Computed values

We ran r²SCAN on grain-boundary diffusion of Zr along the (101̄1)[12̄10] symmetric tilt boundary of hcp Ru (remark: this method missed its lab check) and found that its segregation energy, E_seg, with respect to the most stable bulk site in Ru (negative for attraction) is -0.59 eV.